Calculated properties

Q: What does r²SCAN give for Na₂AuSn₃ [P6₃/mmc]?
A: The EFG tensor eigenvalue Vzz for Sn is -10.8 ×10²¹ V/m² and the Sn-site field-gradient asymmetry parameter is 0.01.

Q: What does r²SCAN give for BaIrCu2 [R-3m]?
A: The EFG tensor eigenvalue Vzz for Ba is -17.6 ×10²¹ V/m², the Ba-site field-gradient asymmetry parameter is 0.00, the absolute value of the nuclear quadrupole coupling constant of barium is 100 MHz, the frequency of the uppermost Ba NQR line is 50.1 MHz, the EFG tensor eigenvalue Vzz for Cu is 4.87 ×10²¹ V/m² and the Cu-site field-gradient asymmetry parameter is 0.00.

Q: What does r²SCAN+U give for Ba₃CaLa₂Cu₆O₁₃ [Cm]?
A: The EFG tensor eigenvalue Vzz for Ca is -1.21 ×10²¹ V/m², the Ca-site field-gradient asymmetry parameter is 0.03, the absolute value of the nuclear quadrupole coupling constant of calcium is 1.19 MHz and the frequency of the uppermost Ca NQR line is 0.255 MHz.

Task: estimate the r²SCAN result for AuAlSn [C2/m].
Answer: EFG tensor eigenvalue Vzz for Al -1.44 ×10²¹ V/m², Al-site field-gradient asymmetry parameter 0.58, absolute value of the nuclear quadrupole coupling constant of aluminum 5.11 MHz, frequency of the uppermost Al NQR line 1.45 MHz, EFG tensor eigenvalue Vzz for Sn -1.49 ×10²¹ V/m² and Sn-site field-gradient asymmetry parameter 0.21

Task: estimate the r²SCAN result for YRhIn [P-62m].
Answer: EFG tensor eigenvalue Vzz for Y -2.17 ×10²¹ V/m², Y-site field-gradient asymmetry parameter 0.19, EFG tensor eigenvalue Vzz for In -2.47 ×10²¹ V/m², In-site field-gradient asymmetry parameter 0.46, absolute value of the nuclear quadrupole coupling constant of indium 46.0 MHz and frequency of the uppermost In NQR line 7.53 MHz

Task: estimate the r²SCAN+rVV10 result for C₇H₁₄ClNO₆ [P1̄].
Answer: EFG tensor eigenvalue Vzz for N 7.56 ×10²¹ V/m², N-site field-gradient asymmetry parameter 0.67, absolute value of the nuclear quadrupole coupling constant of nitrogen 3.73 MHz, frequency of the uppermost N NQR line 3.43 MHz, EFG tensor eigenvalue Vzz for Cl -3.19 ×10²¹ V/m² and Cl-site field-gradient asymmetry parameter 0.52

Q: What does r²SCAN+U give for ZnCoF₅ [P2₁/c]?
A: The EFG tensor eigenvalue Vzz for Zn is -5.25 ×10²¹ V/m², the Zn-site field-gradient asymmetry parameter is 0.71, the absolute value of the nuclear quadrupole coupling constant of zinc is 15.5 MHz, the frequency of the uppermost Zn NQR line is 4.30 MHz, the EFG tensor eigenvalue Vzz for Co is 18.5 ×10²¹ V/m² and the Co-site field-gradient asymmetry parameter is 0.17.

Task: estimate the r²SCAN+rVV10 result for Sn3Te2Se [P-3m1].
Answer: EFG tensor eigenvalue Vzz for Te 2.93 ×10²¹ V/m², Te-site field-gradient asymmetry parameter 0.00, EFG tensor eigenvalue Vzz for Se -5.23 ×10²¹ V/m² and Se-site field-gradient asymmetry parameter 0.00

Q: What does r²SCAN give for Au₂Zn₈Ga [C2/m]?
A: The EFG tensor eigenvalue Vzz for Ga is -7.89 ×10²¹ V/m², the Ga-site field-gradient asymmetry parameter is 0.68, the absolute value of the nuclear quadrupole coupling constant of gallium is 32.6 MHz and the frequency of the uppermost Ga NQR line is 17.5 MHz.

Q: What does r²SCAN give for Y₃Cu₈Zn [R3m]?
A: The EFG tensor eigenvalue Vzz for Zn is -0.24 ×10²¹ V/m², the Zn-site field-gradient asymmetry parameter is 0.00, the absolute value of the nuclear quadrupole coupling constant of zinc is 0.697 MHz and the frequency of the uppermost Zn NQR line is 0.209 MHz.

Q: What does r²SCAN give for SrSnS₃ [Pnma]?
A: The EFG tensor eigenvalue Vzz for Sr is -3.00 ×10²¹ V/m², the Sr-site field-gradient asymmetry parameter is 0.45, the absolute value of the nuclear quadrupole coupling constant of strontium is 22.1 MHz, the frequency of the uppermost Sr NQR line is 3.63 MHz, the EFG tensor eigenvalue Vzz for Sn is -6.99 ×10²¹ V/m² and the Sn-site field-gradient asymmetry parameter is 0.60.

Q: What does r²SCAN+rVV10 give for C₅H₃NO₅ [C2/c]?
A: The EFG tensor eigenvalue Vzz for N is -1.46 ×10²¹ V/m², the N-site field-gradient asymmetry parameter is 0.82, the absolute value of the nuclear quadrupole coupling constant of nitrogen is 0.724 MHz and the frequency of the uppermost N NQR line is 0.691 MHz.

Task: estimate the r²SCAN result for MnGeO [Pmn2₁].
Answer: EFG tensor eigenvalue Vzz for Mn -1.24 ×10²¹ V/m², Mn-site field-gradient asymmetry parameter 0.51, absolute value of the nuclear quadrupole coupling constant of manganese 9.88 MHz, frequency of the uppermost Mn NQR line 2.83 MHz, EFG tensor eigenvalue Vzz for Ge -15.6 ×10²¹ V/m² and Ge-site field-gradient asymmetry parameter 0.37

Task: estimate the r²SCAN+U result for CuPt₂RhO₆ [Cmmm].
Answer: EFG tensor eigenvalue Vzz for Cu -16.6 ×10²¹ V/m², Cu-site field-gradient asymmetry parameter 0.13, absolute value of the nuclear quadrupole coupling constant of copper 88.4 MHz and frequency of the uppermost Cu NQR line 44.3 MHz

Task: estimate the r²SCAN result for AcGaO₃ [Pm3̄m].
Answer: EFG tensor eigenvalue Vzz for Ga 0.00 ×10²¹ V/m², EFG tensor eigenvalue Vzz for Ac 0.00 ×10²¹ V/m², EFG tensor eigenvalue Vzz for O 5.74 ×10²¹ V/m², O-site field-gradient asymmetry parameter 0.00, absolute value of the nuclear quadrupole coupling constant of oxygen 3.55 MHz and frequency of the uppermost O NQR line 1.07 MHz

Task: estimate the r²SCAN+rVV10 result for C₂₂H₂₄CuN₆O₁₀ [P1̄].
Answer: EFG tensor eigenvalue Vzz for Cu -11.3 ×10²¹ V/m², Cu-site field-gradient asymmetry parameter 0.37, absolute value of the nuclear quadrupole coupling constant of copper 59.9 MHz and frequency of the uppermost Cu NQR line 30.6 MHz

Task: estimate the r²SCAN result for Ba3CaPt2O9 [C2/c].
Answer: EFG tensor eigenvalue Vzz for Ca -0.29 ×10²¹ V/m², Ca-site field-gradient asymmetry parameter 0.62, absolute value of the nuclear quadrupole coupling constant of calcium 0.290 MHz and frequency of the uppermost Ca NQR line 0.060 MHz

Q: What does r²SCAN give for BaPd4As6 [C2/c]?
A: The EFG tensor eigenvalue Vzz for Ba is -4.62 ×10²¹ V/m², the Ba-site field-gradient asymmetry parameter is 0.66, the absolute value of the nuclear quadrupole coupling constant of barium is 26.3 MHz and the frequency of the uppermost Ba NQR line is 14.1 MHz.

Task: estimate the r²SCAN result for Zr₁₀RhSnSb₄ [I422].
Answer: EFG tensor eigenvalue Vzz for Rh 5.70 ×10²¹ V/m², Rh-site field-gradient asymmetry parameter 0.00, EFG tensor eigenvalue Vzz for Sn 7.24 ×10²¹ V/m², Sn-site field-gradient asymmetry parameter 0.00, EFG tensor eigenvalue Vzz for Sb 12.3 ×10²¹ V/m² and Sb-site field-gradient asymmetry parameter 0.83

Task: estimate the r²SCAN result for Ca₂VN₃ [Cmce].
Answer: EFG tensor eigenvalue Vzz for V 4.17 ×10²¹ V/m², V-site field-gradient asymmetry parameter 0.53, absolute value of the nuclear quadrupole coupling constant of vanadium 5.24 MHz and frequency of the uppermost V NQR line 1.09 MHz

Task: estimate the r²SCAN+U+rVV10 result for CsRbMnCl4 [P21/m].
Answer: EFG tensor eigenvalue Vzz for Cs 2.46 ×10²¹ V/m², Cs-site field-gradient asymmetry parameter 0.89, absolute value of the nuclear quadrupole coupling constant of cesium 0.204 MHz, frequency of the uppermost Cs NQR line 0.040 MHz, EFG tensor eigenvalue Vzz for Rb -3.72 ×10²¹ V/m² and Rb-site field-gradient asymmetry parameter 0.66

Q: What does r²SCAN give for Ca₃Zn₂Ge₄ [C2/m]?
A: The EFG tensor eigenvalue Vzz for Zn is 2.62 ×10²¹ V/m², the Zn-site field-gradient asymmetry parameter is 0.43, the absolute value of the nuclear quadrupole coupling constant of zinc is 7.72 MHz and the frequency of the uppermost Zn NQR line is 2.24 MHz.

Task: estimate the r²SCAN result for CrFeIr₆ [P4/mmm].
Answer: EFG tensor eigenvalue Vzz for Cr -0.34 ×10²¹ V/m², Cr-site field-gradient asymmetry parameter 0.00, absolute value of the nuclear quadrupole coupling constant of chromium 1.24 MHz, frequency of the uppermost Cr NQR line 0.621 MHz, EFG tensor eigenvalue Vzz for Fe -0.89 ×10²¹ V/m² and Fe-site field-gradient asymmetry parameter 0.00

Q: What does r²SCAN+rVV10 give for C₁₀H₈I₂N₂Pd [C2/c]?
A: The EFG tensor eigenvalue Vzz for N is -4.34 ×10²¹ V/m², the N-site field-gradient asymmetry parameter is 0.07, the absolute value of the nuclear quadrupole coupling constant of nitrogen is 2.14 MHz, the frequency of the uppermost N NQR line is 1.64 MHz, the EFG tensor eigenvalue Vzz for I is 63.5 ×10²¹ V/m² and the I-site field-gradient asymmetry parameter is 0.11.